rev-vdW-DF2 run on Nb2MoRu (Fm-3m) finished: density of states within about 0.4 eV of the Fermi level = 0.551 states/eV per atom
DFT (r2SCAN) run on Cs2TaOCl5 (I4mm) finished: lattice constant a = 7.105 Å, lattice constant c = 10.85 Å
PET-OMat-S (machine-learned potential) run on G-phase MnAl12, point defect Zn_Al, 1-in-24 replacement finished: substitution energy = 0.18 eV
hybrid DFT (HSE06) run on Mn3Si4 (I4/mmm), (001) face, 9.2 Å thick layer finished: work function = 4.06 eV